According to HSE06, triclinic KHgSnF6 (space group P1) has a calculated band gap of 4.57 eV.

At the a fit to the RPA's screening (on r²SCAN's bands) level, monoclinic KSbP2S6 (space group P21) shows an inverse range of the screening of 1.23 Å⁻¹.

According to GGA-PBEsol, orthorhombic Pd3Al (space group Cmcm) (wavelength: 532, thickness: 10) has a least plasma energy over polarisations of 4.42 eV, a reflectance at 532 nm of 57 %, a plasmonic quality −ε1/ε2 at 532 nm of 0.34, a lightness L* of 80, a redness a* of 0.00 and a yellowness b* of 4.

According to r²SCAN+rVV10, sulvanite-type Cu3TaTe4 has a density of 7.12 g/cm³, an energy above competing phases of -70 meV/atom and a cohesive energy of 4.14 eV/atom.